{"compound": "strontium cadmium oxide (Sr5CdO6)", "space_group": "Pmmm", "method": "HSE06@PBE", "calculated bandgap [eV]": 3.59}
{"compound": "ordered TaAs0.5P0.5(010) surface", "space_group": "Imm2", "system": "t_film = 3.4 Å", "method": "DFT (LDA)", "remark": "doubtful: it includes the strain energy of another functional's geometry", "E_surf [J/m²]": 2.16}
{"compound": "Cu-Au-Zn compound Cu5Au4Zn3", "space_group": "P321", "method": "DFT (LDA)", "average DOS within approximately ±0.4 eV of the Fermi level [states/eV per atom]": 0.274, "mixing energy relative to Cu3Zn and Au3Zn in the P-6m2 structure [meV atom⁻¹]": 19.99}
{"compound": "alpha-cristobalite-like carbon dioxide(100) surface", "system": "t_film = 9.9 Å", "method": "DFT (LDA)", "electron affinity [eV]": 4.12}
{"compound": "monoclinic yttrium(III) oxide(100) surface", "space_group": "C2/m", "system": "t_film = 18.2 Å", "method": "DFT-PBEsol", "VBM depth below vacuum [eV]": 5.23}
{"compound": "TaNbC2", "space_group": "P-6m2", "system": "neutral Nb vacancy, 32-atom cell, from the pure elements", "method": "DFT-PBEsol", "remark": "doubtful", "formation energy [eV]": 4.94}
{"compound": "ordered Ga0.5Al0.5BN2", "space_group": "Cm", "method": "HSE06@PBE", "calculated bandgap [eV]": 5.41}
{"compound": "Co-Ni-Al compound CoNi2Al3", "space_group": "P-3m1", "system": "(10-10) surface, t_film = 7.0 Å", "method": "MEAM (force field)", "E_surf [J/m²]": 1.62}